{"compound": "rhombohedral CuLiBaSi", "space_group": "R3m", "system": "at the lattice parameters of BaPdCuSi", "method": "GGA-PBEsol", "resistivity from phonons at 300 K (in the basal plane) [μΩ cm]": 29.83, "resistivity from phonons at 300 K (along c) [μΩ cm]": 94.18, "electron-phonon coupling constant λ": 0.454, "electrons' mean free path at 300 K [nm]": 6.039}
{"compound": "monoclinic Cs2TeBr3Cl3", "space_group": "Cm", "method": "HSE", "theoretical band gap [eV]": 3.01}
{"compound": "tetragonal ZnCdMg2Se4", "space_group": "P-42m", "system": "at the lattice parameters of Mg2CdZnS4", "method": "DSH", "theoretical smallest direct gap [eV]": 3.874}
{"compound": "triclinic PbSnGe2Si8", "space_group": "P1", "method": "GGA-PBEsol", "energy of formation [eV per atom]": 0.12}
{"compound": "Sc2FeCuCo4C2", "space_group": "I4/mmm", "system": "at 8 GPa", "method": "HSE", "remark": "without LO-TO splitting", "top optical phonon [cm⁻¹]": 774}
{"compound": "cubic CuWTi2", "space_group": "Fm-3m", "method": "PET-OMat-S (machine-learned potential)", "lowest optical phonon at the zone centre (negative if imaginary) [cm⁻¹]": 162.5}
{"compound": "rhombohedral W2CGe", "space_group": "R3m", "method": "HSE", "density of states within about 0.2 eV of the Fermi level [states/eV per atom]": 0.413, "mean Fermi velocity [10⁵ m/s]": 6.241}
{"compound": "orthorhombic Al4V3", "space_group": "Immm", "method": "MS-PBEl", "volume [Å³ per atom]": 14.6}
{"compound": "tetragonal Re8Mo", "space_group": "I4/mmm", "method": "PET-OMat-S (machine-learned potential)", "volume [Å³ per atom]": 15.3}
{"compound": "Ca5MgLa4", "space_group": "P2/m", "method": "r²SCAN", "energy of formation [eV per atom]": 0.03}
{"compound": "triclinic In2Cd2Ag2TeSe5", "space_group": "P1", "system": "at the lattice parameters of Ag2Zn2In2TeSe5", "method": "PET-OMat-S (machine-learned potential)", "lowest optical phonon at the zone centre (negative if imaginary) [cm⁻¹]": 11.80}
{"compound": "Sc2AuGa3", "space_group": "P3m1", "method": "WC", "theoretical band gap [eV]": 0.00}